First-principles data

At the HSE06 hybrid DFT level, a Ga-on-P antisite defect in GaP (spin magnetic moments of 2 and 1 μB in charge states 0 and -1, respectively) (remark: the spin is unsure; the carrier changes its orbital on the way; such barriers missed their lab check, and real ones can be far lower) shows an E_b (Marcus), electron capture, q = 0 of 1.16 eV and a Marcus barrier for hole capture in charge state -1 of 0.31 eV.

At the HISS level, a Sn substitutional next to an Al substitutional in Si (spin magnetic moments of 1 and 0 μB in charge states 0 and -1, respectively) (remark: the pair isn't bound at some charges; such barriers missed their lab check, and real ones can be far lower) shows an E_b (Marcus), electron capture, q = 0 of 1.24 eV and a Marcus barrier for hole capture in charge state -1 of 0.03 eV.